We ran r²SCAN with half a core hole on an O atom (neighbours In at 2.04 Å (which has 6 O), In at 2.10 Å (6 O), In at 2.11 Å (6 O)) in amorphous oxide of In and Ga in the atomic ratio 3:1 (defect-free, quenched sample 3, 1 eV broadening, energy scale calibrated to ZnO's measured peak) (remark: such values missed their lab check; a learned potential made the glass) and found that its O K-edge absorption threshold (taken at a cross-section of 0.25 Mb) is 530.89 eV, its center of gravity of the O K-edge absorption from 528 to 548 eV is 538.53 eV, its energy of the 1st of 4 peaks in the oxygen K-edge X-ray absorption spectrum is 533.1 eV, its photon energy of O K-edge absorption peak 2 of 4 is 535.2 eV, its O K-edge XAS peak energy E_peak (3rd of 4) is 538.2 eV and its X-ray absorption peak energy Ep (O K edge, 4th of 4 peaks) is 541.8 eV.

We ran HSE06 ΔSCF on r²SCAN+rVV10 geometries on a surface O atom (bonded to 2 Al, and to Si of the adsorbate; accepting an H bond from O; 0.2 Å above the adsorbate-free surface's top heavy atom) beside the adsorbed product of the step O-H* + SiHCl3 → O-SiHCl2* + HCl on hydroxylated α-Al2O3(0001) surface with 15.3 bridging OH groups per nm² (coverage 0.73 per nm²) (remark: its lab check passed, but had no case like this; the product may have lower forms) and found that its O 1s binding energy (referenced to the vacuum level of the adsorbate-free surface, calibrated to one measured line) is 535.32 eV and its O 1s CLS relative to the substrate component is 1.16 eV.

When an interstitial N atom in anatase titanium(IV) oxide (space group I4_1/amd) (in the lowest form on its migration path) is calculated with HSE (remark: not checked against measurements), the lowest principal value of the elastic dipole tensor for q = +3, EF = E_VBM (positive = expansive) is 15.8 eV, the intermediate principal value of the elastic dipole tensor (positive = expansive) for charge state +3, Fermi level at the VBM is 18.4 eV and the largest principal value of the elastic dipole tensor in charge state +3 with the Fermi level at the VBM (positive for lattice expansion) is 21.1 eV.

When a Ga atom (with a share of the trapped electrons; neighbours O at 1.82, 1.86 and 1.90 Å; nearest metal In at 2.60 Å; 3.54 Å from the defect) at an O vacancy holding one H (charge -1; as H on metal; the missing O was bonded to 1 In, 1 Ga and 1 Zn; nearest metals Zn at 1.8 Å, In at 2.3 Å, Ga at 2.8 Å, Zn at 3.2 Å and Ga at 3.5 Å) in amorphous InGaZnO_x (In/Ga/Zn molar ratio 1/3/2) is calculated with LAK on r²SCAN geometries (remark: such values missed their lab check; a learned potential made the glass; metals trap two of the electrons, and in HSE06 such forms are almost never as stable as charge +1; includes a lasting rearrangement of the glass; the sign means little, as η is near 1), the C_Q (e²qQ/h) of ⁷¹Ga is 13.6 MHz and the electric-field-gradient (EFG) asymmetry η is 0.94.

We ran rev-vdW-DF2 on Al-terminated Al3Ti(110): AlH3(N(CH3)3)* -> AlH2(N(CH3)3)* + H* and found that its Al-H bond length in the transition state (breaking bond) is 2.17 Å, its abs(ν_imag) at the TS, rigid slab is 317 cm-1, its transition-state net Bader charge of the adsorbate is -1.22 e and its zero-point energy contribution to the forward activation barrier is -0.06 eV.

We ran scalar-relativistic r²SCAN on a single gas-phase pair of neutral Li and Ni atoms (lowest electronic state found) and found that its energy spacing of the two most stable electronic configurations identified at an interatomic distance of 0.07 Å is 0.64 eV, its energy spacing of the two most stable electronic configurations identified at an interatomic distance of 0.1 Å is 0.55 eV, its energy spacing of the two most stable electronic configurations identified at an interatomic distance of 0.125 Å is 0.51 eV, its energy spacing of the two most stable electronic configurations identified at an interatomic distance of 0.15 Å is 0.52 eV, its energy spacing of the two most stable electronic configurations identified at an interatomic distance of 0.2 Å is 0.61 eV and its energy spacing of the two most stable electronic configurations identified at an interatomic distance of 0.25 Å is 0.74 eV.

We ran B3LYP-D4/C-PCM on the first reaction intermediate formed when the HF2⁻ ion cleaves the Ga-O bond of Ga(OH)F(H2O)-OGa(OH)2(H2O) (a model cluster for Ga2O3) in aqueous solution (3 further explicit waters, etchant at 1 mol/L, a path on which the metal first binds the new group; at this point: with the bond whole and a new group other than water on the metal) and found that its Ga–O_LG distance (LG: leaving group) is 1.995 Å.

When gaseous CaCl2⁺ (doublet, cation of: calcium dichloride) is calculated with ωB97X-D3(BJ), the stockholder (Hirshfeld) charge on Ca is 1.15 e, the net charge on each Cl atom from Hirshfeld population analysis is -0.08 e, the Hirshfeld Nα − Nβ for the Ca atom is 0.01 and the Hirshfeld spin population ρ_spin of each Cl is 0.50.

We ran ωB97X-D3(BJ) on gaseous SnF3Br⁻ (doublet, anion of: bromotrifluorotin) and found that its ZPE correction is 0.152 eV, its lowest harmonic vibrational frequency is 56 cm-1 and its max. harmonic vib. freq. is 564 cm-1.

When random vacancies on the Si sublattice of titanium disilicide (space group Fddd) (6.2 per 100 lattice sites, or 9% of the Si sites) is calculated with GGA-PBEsol, the rms displacement u_rms of atoms from their lattice sites is 0.16 Å and the largest principal strain against the perfect crystal at equal volume (in any cell, uncertain by up to 2 points) is 1.0 %.

When an O atom (bonded to 1 Ga and 3 Zn at 1.86 to 2.20 Å) in amorphous Ga-Zn oxide (Ga:Zn = 1:2) (defect-free, quenched sample 2) is calculated with r²SCAN with semicore states (remark: such values missed their lab check; a learned potential made the glass), the ¹⁷O quadrupole coupling constant (C_Q) is -2.54 MHz.

When the elementary step TiCl4* + H* → TiCl3* + HCl* on N/Ti-terminated TiN(100) is calculated with harmonic transition-state theory on rev-vdW-DF2 (remark: this method missed its lab check on barriers; the saddle is only one stage's, and another may be higher; freeing the products takes more than this barrier; DFT didn't follow the whole path; a reactant or product has no intact minimum), the log10 of the site-normalized forward rate constant in s⁻¹ at unit coverages, 200 °C is -8.0, the log10 of the site-normalized forward rate constant in s⁻¹ at unit coverages, 300 °C is -4.2 and the log10 of the site-normalized forward rate constant in s⁻¹ at unit coverages, 400 °C is -1.5.

When the reaction toluidine → C7H8N* + H* (by C-H scission; toluidine = p-toluidine) on clean (110) surface of molybdenum (1.12 nm² cell) is calculated with r²SCAN+rVV10 (remark: not checked against measurements), the annealed-surface reaction energy, separated reactants to adsorbed products is -4.35 eV.

We ran optB88-vdW//rev-vdW-DF2 on the reaction MoOCl4* + SiI3* → MoOCl3* + SiClI3* on the Si-terminated Mo3Si(110) surface (remark: the same calculation in rev-vdW-DF2 missed its lab check) and found that its ETS − EIS, with the reactants adsorbed separately as the initial state is 1.02 eV.

We ran r²SCAN+rVV10 on an adsorbed ruthenium cluster of 6 atoms on the clean W-terminated WC(0001) surface (unreacted with the surface) (remark: this method missed its lab check) and found that its energy of the heaped or upright form less the flat-lying form is 2.99 eV.

When Hf0.5Zr0.5O2 in the tetragonal P42/nmc structure with Ga replacing 18.8% of the cations, charge-balanced by vacancies on 4.69% of the O sites (stress-free, one quasi-random Hf13Zr13Ga6O61 cell) is calculated with r²SCAN+rVV10 (remark: not checked against measurements; the tetragonal cell is distorted, and is tetragonal only on average), the pseudocubic lattice parameter, shortest axis is 5.029 Å, the intermediate pseudocubic lattice parameter is 5.070 Å and the length of the longest pseudocubic cell edge is 5.169 Å.

We ran ωB97M-V/C-PCM//B3LYP-D4 on the H2SO4-aided aqueous reaction of water with the SiO2 model cluster SiF3-OSi(OH)3 that breaks the Si–O bond (3 further explicit waters, etchant at 1 mol/L, its parts already together, associative path) (remark: this method missed its lab check; no saddle was found, so a constrained structure stands in for it) and found that its Gibbs free energy of the first transition state (Si-O bond formation) relative to the separated reactants at 25 °C is 31.8 kJ mol⁻¹.

We ran vdW-DF2 on Si(OEt)4 adsorbed on bare cubic TaN(100), distorted (coverage 0.65 per nm², intact) (remark: the thin slab distorts; the surface is metastable, as it has a lower form) and found that its length of the shortest adsorbate-to-surface O-Ta bond is 2.24 Å.

When the etch step (*Si)(*SiH)SiF2 + HCl(g) → (*Si)SiClF2 + *SiH2 (HCl breaking the Si-Si chain bond; once the site has reacted with 1 HF) on Si(110) with a monolayer of H (one on each outermost Si atom) (1.25 nm² cell) is calculated with HSE06-D3(BJ)//r²SCAN+rVV10 with a ωB97M-V cluster correction (remark: not checked against measurements), the adsorption energy E_ads before reaction (negative = exothermic) is -0.19 eV and the E_rxn (product minus isolated reactants) is -0.04 eV.

We ran rev-vdW-DF2 on CpTiCl3* + AlI2* → CpTiCl2* + AlClI2* on the Al-terminated γ-TiAl(110) surface (remark: the saddle is only one stage's, and another may be higher; DFT didn't follow the whole path; further bonds break past the saddle) and found that its Ti-Cl bond length in the transition state (breaking bond) is 4.08 Å, its Cl-Al separation at the saddle point for the nascent bond is 2.18 Å, its abs(ν_imag) at the TS, rigid slab is 18 cm-1, its transition-state net Bader charge of the adsorbate is -1.68 e and its zero-point energy contribution to the forward activation barrier is -0.01 eV.

When Sb on the Si site in beta-trisilicon tetranitride (space group P6_3/m) (charge +1, no free-carrier scattering, averaged over directions) is calculated with HSE06 (partly with r²SCAN force constants) + T-matrix and Boltzmann transport (remark: the same calculation in r2SCAN missed its lab check on dopants that give free carriers; the defect's scattering is probably a little low; may not be converged in the phonon mesh; this method makes the pure crystal's conductivity far too high; a defect's relative effect may be much too large), the threshold defect concentration (10% decrease in lattice thermal conductivity κ_lat, 300 K) is 2.5e+18 per cm³ and the threshold defect concentration (50% decrease in lattice thermal conductivity κ_lat, 300 K) is 4.2e+19 per cm³.

When Er on the Zn site in IGZO (space group R3m) (ordered model, charge +1, no free-carrier scattering, 1e20 defects/cm³, averaged over directions) is calculated with PBEsol (partly with r²SCAN force constants) + T-matrix and Boltzmann transport (remark: the same calculation in r2SCAN missed its lab check on dopants that give free carriers; the defect's scattering is probably a little low; the real, disordered material conducts heat much less well), the lattice thermal conductivity κL at 300 K for a boundary mean free path of 20 nm is 4.72 W/mK, the lattice thermal conductivity κL at 300 K for a boundary mean free path of 100 nm is 7.50 W/mK and the lattice thermal conductivity κL at 300 K for a boundary mean free path of 1000 nm is 11.9 W/mK.

We ran transition-state theory with Eckart tunneling on PW6B95-D3(BJ)//ωB97X-D3(BJ) on the gas-phase silylation AlF3 + Si2H6 → Al(SiH3)F2 + SiH3F (remark: not checked against measurements) and found that its common logarithm of the high-pressure limiting rate coefficient in cm³ molecule⁻¹ s⁻¹ at 100 °C is -23.2, its common logarithm of the high-pressure limiting rate coefficient in cm³ molecule⁻¹ s⁻¹ at 200 °C is -21.2, its common logarithm of the high-pressure limiting rate coefficient in cm³ molecule⁻¹ s⁻¹ at 300 °C is -19.9 and its common logarithm of the high-pressure limiting rate coefficient in cm³ molecule⁻¹ s⁻¹ at 400 °C is -18.9.

When adsorbed AlHCl2 on Ru(0001) is calculated with RPBE//rev-vdW-DF2 (remark: the same calculation in rev-vdW-DF2 missed its lab check on binding energies), the adsorption free energy in the harmonic approximation at 200 °C and 10 Pa is -0.77 eV, the adsorption free energy in the harmonic approximation at 300 °C and 10 Pa is -0.51 eV and the adsorption free energy in the harmonic approximation at 400 °C and 10 Pa is -0.26 eV.